Relaxed structures from a DFT study of these cases:
- the A step (close-packed, with a square microfacet) on the (111) surface of Co (Fm-3m); unreconstructed, one layer high, from the vicinal (557) surface with terraces 12.0 Å wide
- the (557) surface of Co (Fm-3m); unreconstructed, vicinal to (111)

They can include metastable forms, forms that only their symmetry keeps from distorting, and reference structures, such as a clean host or a free molecule. Many lattices were held, and may come from another functional.

A slab (51 Co atoms, net moment 83.9 μB), relaxed in PBEsol:
51
Lattice="2.4482 0 0 1.2241 12.1797 0 0 0 29.4" pbc="T T F"
Co 2.448 8.652 6.109
Co 1.224 10.705 6.42
Co 1.224 0.608 6.738
Co 2.448 2.699 7.077
Co 1.224 4.791 7.432
Co 2.448 6.877 7.689
Co 1.224 8.982 8.095
Co 2.448 11.078 8.438
Co 2.448 0.991 8.762
Co 1.224 3.074 9.101
Co 2.448 5.161 9.465
Co 1.224 7.251 9.795
Co 2.448 9.348 10.195
Co 1.224 11.444 10.54
Co 1.224 1.357 10.881
Co 2.448 3.452 11.217
Co 1.224 5.542 11.565
Co 2.448 7.626 11.908
Co 1.224 9.722 12.265
Co 2.448 11.812 12.615
Co 2.448 1.722 12.958
Co 1.224 3.811 13.299
Co 2.448 5.902 13.653
Co 1.224 7.995 14.003
Co 2.448 10.083 14.354
Co 0 0 14.7
Co 1.224 2.096 15.046
Co 2.448 4.184 15.397
Co 1.224 6.278 15.747
Co 2.448 8.369 16.101
Co 1.224 10.458 16.442
Co 1.224 0.367 16.785
Co 2.448 2.458 17.135
Co 1.224 4.553 17.492
Co 2.448 6.638 17.835
Co 1.224 8.728 18.183
Co 2.448 10.822 18.519
Co 2.448 0.736 18.86
Co 1.224 2.832 19.205
Co 2.448 4.929 19.605
Co 1.224 7.019 19.935
Co 2.448 9.106 20.299
Co 1.224 11.188 20.638
Co 1.224 1.102 20.962
Co 2.448 3.198 21.305
Co 1.224 5.303 21.711
Co 2.448 7.389 21.968
Co 1.224 9.48 22.323
Co 2.448 11.572 22.662
Co 2.448 1.475 22.98
Co 1.224 3.528 23.291

A slab (37 Co atoms, net moment 61.3 μB), relaxed in PBEsol:
37
Lattice="2.4482 0 0 1.2241 12.1797 0 0 0 24.5" pbc="T T F"
Co 2.448 11.129 6.087
Co 2.448 0.999 6.406
Co 1.224 3.076 6.731
Co 2.448 5.165 7.068
Co 1.224 7.256 7.413
Co 2.448 9.342 7.672
Co 1.224 11.446 8.074
Co 1.224 1.364 8.425
Co 2.448 3.453 8.754
Co 1.224 5.538 9.092
Co 2.448 7.619 9.446
Co 1.224 9.705 9.776
Co 2.448 11.808 10.175
Co 2.448 1.727 10.535
Co 1.224 3.819 10.874
Co 2.448 5.915 11.214
Co 1.224 8.004 11.556
Co 2.448 10.087 11.888
Co 0 0 12.25
Co 1.224 2.093 12.612
Co 2.448 4.176 12.944
Co 1.224 6.264 13.286
Co 2.448 8.361 13.626
Co 1.224 10.453 13.965
Co 1.224 0.372 14.325
Co 2.448 2.475 14.724
Co 1.224 4.561 15.054
Co 2.448 6.642 15.408
Co 1.224 8.726 15.746
Co 2.448 10.816 16.075
Co 2.448 0.733 16.426
Co 1.224 2.838 16.828
Co 2.448 4.924 17.087
Co 1.224 7.014 17.432
Co 2.448 9.104 17.769
Co 1.224 11.181 18.094
Co 1.224 1.051 18.413
